Calculated properties

formula, space group, theory, remark, ΔE_mix vs. P2/m ZrSn3S8 and P2/m ZrSn3Te8 [meV atom⁻¹]
monoclinic ZrSn3Te7S, #6, HSE06+D3(BJ), doubtful: it includes the strain energy of another functional's geometry, 16.63